When the reaction O-Zr(NEtMe)3* + N2H4 → O-Zr(NEtMe)2(NHNH2)* + HNEtMe (co-reactant's ligand exchange; following O-H* + Zr(NEtMe)4 → O-Zr(NEtMe)3* + HNEtMe; the grafted Zr is bonded to one O and one OH of the surface) on α-cristobalite SiO2(101) with 4.9 single silanols per nm² (1.63 nm² cell) is calculated with transition-state theory on HSE06-D3(BJ)//r2SCAN+rVV10 with a ωB97M-V cluster correction (remark: r2SCAN+rVV10 missed its lab check on barriers; a barrierless path may exist; a higher saddle may lie on the way; a lower path may exist), the log10 of the rate constant of crossing the barrier in s⁻¹ (from the adsorbed state, 100 °C) is 2.1, the log10 of the rate constant of crossing the barrier in s⁻¹ (from the adsorbed state, 200 °C) is 4.2, the log10 of the rate constant of crossing the barrier in s⁻¹ (from the adsorbed state, 300 °C) is 5.6 and the log10 of the rate constant of crossing the barrier in s⁻¹ (from the adsorbed state, 400 °C) is 6.6.